Computed values

With HSE06-D3(BJ)//r2SCAN+rVV10 with a ωB97M-V cluster correction, we obtain for the etch step (*O)3ZrF + HCl(g) → (*O)2ZrClF···*OH (HCl adding across the Zr-O back bond; Zr in place of the reacting Si atom) on (101)-oriented α-cristobalite SiO2 with 4.9 single surface silanol groups per square nanometer (1.63 nm² surface cell) (remark: r2SCAN+rVV10 missed its lab check on barriers; a lower adsorbed state, with the proton already passed, may exist) a forward barrier from the adsorbed state of 0.36 eV.

With RPBE//r2SCAN+rVV10, we obtain for the etch step (*Si)SiF3 + HF(g) + NH3(g) → *SiH + NH3(g) + SiF4(g) (HF breaking the last Si-Si back bond, with NH3 as the proton's relay; once the site has reacted with 2 HF) on Si(111), with one H on each top Si atom (1.15 nm² cell) (remark: r2SCAN+rVV10 missed its lab check on barriers) an activation energy Ea, referenced to the adsorbed state of 0.78 eV, an energy of the transition state relative to the isolated reactants of 0.33 eV, a reverse reaction barrier with the products still adsorbed of 2.01 eV and an overall barrier height with desorption, max(Ej − Ei) for state j after state i of 0.78 eV.